Simulation summary

monoclinic InAl3O6 (Cm)
functional: DFT (PBEsol)
harmonic mean of the directional hole effective masses: 5.582 m₀

tetragonal Pb2InTaO6 (I4/m)
functional: LAK
harmonic mean of the directional hole effective masses: 1.069 m₀

monoclinic Sn2OF2 (C2/m)
functional: r²SCAN+rVV10
remark: doubtful: the k-points may have missed a band edge, or a crossing of bands
harmonic mean of the directional hole effective masses: 0.772 m₀

trigonal GaBN2 (P3m1)
functional: DFT (LDA)
harmonic mean of the directional hole effective masses: 0.723 m₀

CdLaScO4 (I4mm)
functional: DFT (r2SCAN)
harmonic mean of the directional hole effective masses: 0.992 m₀

Mg2Zn3O5 (Cm), +1% uniaxial strain along [100]
functional: DFT (LDA)
remark: doubtful
harmonic mean of the directional hole effective masses: 0.729 m₀

grattarolaite (Fe3PO7), -2.4% equibiaxial strain in (0001)
functional: DFT (PBE)
remark: not the ground state; doubtful
harmonic mean of the directional hole effective masses: 2.481 m₀

trigonal SnPtS4 (P3m1)
functional: DFT (r2SCAN)
harmonic mean of the directional hole effective masses: 1.312 m₀

CdZnSSe (P3m1)
functional: PBEsol+D3(BJ)
harmonic mean of the directional hole effective masses: 0.289 m₀

orthorhombic Sn3GeO8 (Cmmm), -3% axial strain along [001] at fixed cross-section
functional: DFT (PBE)
harmonic mean of the directional hole effective masses: 1.485 m₀
total energy per atom referenced to zero strain: 14.86 meV/atom
applied uniaxial stress (σ > 0 for tension): -13.46 GPa

ScSbSe2Te (R3m)
functional: PBE+D2
harmonic mean of the directional hole effective masses: 0.562 m₀

tetragonal BaH2GeO4 (I-42d)
functional: DFT (PBEsol)
remark: doubtful
harmonic mean of the directional hole effective masses: 4.128 m₀

rhombohedral LiAlTe2 (R3m)
functional: DFT (r2SCAN)
harmonic mean of the directional hole effective masses: 0.579 m₀

orthorhombic B3Sb2As (Imm2)
functional: TASK
harmonic mean of the directional hole effective masses: 0.182 m₀

rhombohedral InGaZnO4 (R3m), uniaxial strain ε = +1.5% along [0001]
functional: DFT (PBEsol)
remark: doubtful
harmonic mean of the directional hole effective masses: 0.990 m₀

triclinic BiSbAs2O10 (P-1), (100) plane strained biaxially by +2%, remaining dimensions unchanged
functional: WC
remark: doubtful
harmonic mean of the directional hole effective masses: 2.932 m₀

HfSiO4 (F-43m), on the lattice of GeSiO4
functional: PBE+rVV10L
remark: doubtful
harmonic mean of the directional hole effective masses: 2.117 m₀

orthorhombic CsCu2Br3 (Cmcm)
functional: DFT (PBE)
harmonic mean of the directional hole effective masses: 1.833 m₀

rhombohedral TiSiC2 (R3m)
functional: DFT (PBEsol)
harmonic mean of the directional hole effective masses: 1.381 m₀

4H-SiC, -0.8% equibiaxial strain in (0001)
functional: GLLB-SC
harmonic mean of the directional hole effective masses: 0.829 m₀
experiment: unstrained SiC (4H, P63mc): hole mass = 1 m_e (density-of-states)

tetragonal La2ScAlO6 (I4/m), +2% axial strain along [100] at fixed cross-section
functional: DFT (PBEsol)
harmonic mean of the directional hole effective masses: 1.028 m₀
total energy per atom referenced to zero strain: 3.932 meV/atom
applied uniaxial stress (σ > 0 for tension): 5.588 GPa

monoclinic ScGaAl2N4 (P2/m)
functional: DFT (PBEsol)
harmonic mean of the directional hole effective masses: 0.513 m₀
G_VRH: 164.6 GPa
polycrystalline Young's modulus (Hill): 401.1 GPa

rhombohedral InB2P3 (R3)
functional: PBE+D3
harmonic mean of the directional hole effective masses: 0.348 m₀

monoclinic LaYLu2O6 (Pm), uniaxial strain ε = +1% along [100]
functional: DFT (PBEsol)
harmonic mean of the directional hole effective masses: 1.065 m₀
total energy per atom referenced to zero strain: 0.482 meV/atom
applied uniaxial stress (σ > 0 for tension): 1.274 GPa

Zn4S3O (Cm), -2.4% biaxial strain in the (010) plane
functional: DFT (PBEsol)
harmonic mean of the directional hole effective masses: 0.373 m₀
total energy per atom referenced to zero strain: 8.589 meV/atom
mean in-plane stress σ∥ (positive = tensile): -3.206 GPa

orthorhombic Cs2LiVO4 (Cmc2_1), (001) plane strained biaxially by +2%, remaining dimensions unchanged
functional: DFT (PBEsol)
remark: doubtful
harmonic mean of the directional hole effective masses: 7.166 m₀

YI3, sheet
functional: DFT (PBEsol)
remark: doubtful
harmonic mean of the directional hole effective masses: 0.592 m₀

InS, isolated sheet, strained +1% along both in-plane axes
functional: DFT (PBE)
harmonic mean of the directional hole effective masses: 0.540 m₀

zabuyelite (Li2CO3) (C2/c), -1.5% equibiaxial strain in (100)
functional: GLLB-SC
remark: doubtful
harmonic mean of the directional hole effective masses: 6.455 m₀

monoclinic Cd3Pb2Se4Te (Cm)
functional: DFT (PBE)
harmonic mean of the directional hole effective masses: 0.406 m₀

trigonal ZrSiO4 (P321), lattice fixed to that of GeSiO4
functional: revTPSS
harmonic mean of the directional hole effective masses: 4.083 m₀

orthorhombic Mg2Cd3O5 (Imm2)
functional: DFT (r2SCAN)
harmonic mean of the directional hole effective masses: 1.613 m₀